Our DFT code (LDA, rigid bands) gives Cl|Ge4Si2|Br at −3% strain with 12×10¹² electrons per cm² a Stark shift of the gap of 175 meV and a capacitance-equivalent thickness of 1.63 nm.

VASP (PBE, rigid bands) predicts that the H/Ge2Si3/methyl film stretched by 2.2% and carrying 7.5×10¹² e⁻/cm² has a Stark shift of the gap of 147 meV.

Quantum ESPRESSO (PBE, charged gate) predicts that 2% tensile-strained F–Si5–CN with a sheet hole concentration of 2.0×10¹³ cm⁻² has a Stark shift of the gap of -13 meV and a capacitance-equivalent thickness of 1.78 nm.

VASP (PBE, rigid bands) predicts that H|Ge1Si1|Br at +1.5% strain with 20×10¹² holes per cm² has a Stark shift of the gap of 2 meV.

VASP (PBE, rigid bands) gives CN|Si1Ge1Si1|F at −0.3% strain with 20×10¹² holes per cm² a Stark shift of the gap of 12 meV, a gate voltage of -5.46 V and a capacitance-equivalent thickness of 1.79 nm.

Our DFT code (LDA, rigid bands) gives H|Ge1Si2|H with 24×10¹² electrons per cm² a Stark shift of the gap of 73 meV, a gate voltage of 2.44 V and a capacitance-equivalent thickness of 1.67 nm.

DFT (r2SCAN) gives H|Ge1Si1Ge3|H at −2.5% strain with 15×10¹² electrons per cm² a Stark shift of the gap of -129 meV.

DFT (r2SCAN) predicts that the Br/Si3/H slab under 3% tensile strain at a hole density of 2.4×10¹³ cm⁻² has a Stark shift of the gap of 34 meV and a capacitance-equivalent thickness of 1.39 nm.

Our DFT code (LDA, charged gate) predicts that CCH|Si1Ge3Si1|H at +0.5% strain with 4×10¹² holes per cm² has a Stark shift of the gap of -26 meV, a gate voltage of 0.962 V and a capacitance-equivalent thickness of 2.20 nm.

Quantum ESPRESSO (PBE, charged gate) gives CCH|Ge1Si2|H at +1.5% strain with 11×10¹² electrons per cm² a Stark shift of the gap of 101 meV.

Quantum ESPRESSO (PBE, charged gate) predicts that Br|Si1Ge3Si1|Br at +2% strain with 15×10¹² electrons per cm² has a Stark shift of the gap of -32 meV, a gate voltage of 1.02 V and a capacitance-equivalent thickness of 1.61 nm.

Our DFT code (LDA, charged gate) gives H/Si5/H with a hole density of 2.4×10¹³ cm⁻² under 1.5% tensile strain a Stark shift of the gap of -47 meV, a gate voltage of -2.32 V and a capacitance-equivalent thickness of 1.73 nm.